Pt3Cd (Pm-3m): calculated and measured properties

Lattice constant a: calculated: DFT-r2SCAN 4.005 Å; DFT-PBEsol 3.981 Å; DFT-PBE 4.04 Å | experiment: 3.977 Å (α', ordered Cu3Au type)